Calculated properties

DD-RSH-CAM predicts that a substitutional In impurity at the Ge site in ordered Ge<sub>0.25</sub>Si<sub>0.75</sub> (space group #115) (ordered alloy) has a nearest-neighbor In-Si distance (charge state 0) of 2.52 Å, a distance of the In atom from the lattice site, charge 0 of 0.03 Å, a nearest-neighbor In-Si distance (charge state -1) of 2.52 Å and a distance of the In atom from the lattice site, charge -1 of 0.01 Å.